Calculated properties

- Cd₃Mg₃S₂Se₄ (space group P3m1), -1% uniaxial strain parallel to [112̄0]: PET-OMAD-S (machine-learned potential) ΔE vs. the undeformed cell 0.331 meV atom⁻¹, applied uniaxial stress (σ > 0 for tension) -0.406 GPa
- UCdO4 (space group Cmmm), +1.6% uniaxial strain along [001]: PET-MAD-S 1.6 (machine-learned potential) ΔE vs. the undeformed cell 2.813 meV atom⁻¹, applied uniaxial stress (σ > 0 for tension) 3.961 GPa
- InN (space group F4̄3m), [110], [001] shear strain component = +4.5%: MS-PBEl ΔE vs. the undeformed cell 7.313 meV atom⁻¹, shear stress σs 3.442 GPa
- Pb₄Cd₂Te₅Se (space group C2/m), -1% (001) biaxial strain: SevenNet-l3i5 (machine-learned potential) ΔE vs. the undeformed cell 1.086 meV atom⁻¹, average in-plane normal stress (+ tensile, − compressive) -0.543 GPa
- LaAuPb (space group P63mc), +0.75% shear strain between [1-100] and [0001]: MACE-MPA-0 (machine-learned potential) ΔE vs. the undeformed cell 0.175 meV atom⁻¹, shear stress σs 0.269 GPa
- Pb₃CdSSe₃ (space group P4mm), +1% (001) biaxial strain: PBEsol ΔE vs. the undeformed cell 2.094 meV atom⁻¹, average in-plane normal stress (+ tensile, − compressive) 1.372 GPa
- Ti₂Nb₂MoNi (space group P4mm), +3% (110) biaxial strain: SevenNet-l3i5 (machine-learned potential) ΔE vs. the undeformed cell 9.638 meV atom⁻¹, average in-plane normal stress (+ tensile, − compressive) 2.911 GPa
- CaCoNi₂Ga₄ (space group R3̄m), -1.5% (101̄0) biaxial strain: PBEsol ΔE vs. the undeformed cell 3.230 meV atom⁻¹, average in-plane normal stress (+ tensile, − compressive) -1.893 GPa
- LaAuO₂ (space group Pnnm), +1.5% (010) biaxial strain: r2SCAN ΔE vs. the undeformed cell 3.526 meV atom⁻¹, average in-plane normal stress (+ tensile, − compressive) 2.369 GPa
- Mg₃Lu₄Al (space group P4/mmm), +1.2% (001) biaxial strain: PET-OMat-S (machine-learned potential) ΔE vs. the undeformed cell 0.965 meV atom⁻¹, average in-plane normal stress (+ tensile, − compressive) 0.551 GPa
- Lu6Se5 (space group C2/m), -1.6% biaxial strain in the (001) plane: PET-OMat-S (machine-learned potential) ΔE vs. the undeformed cell 3.704 meV atom⁻¹, average in-plane normal stress (+ tensile, − compressive) -1.573 GPa
- ZnCdHg₃S₂Te₃ (space group Pm), -1% (001) biaxial strain: SOGGA ΔE vs. the undeformed cell 1.606 meV atom⁻¹, average in-plane normal stress (+ tensile, − compressive) -0.836 GPa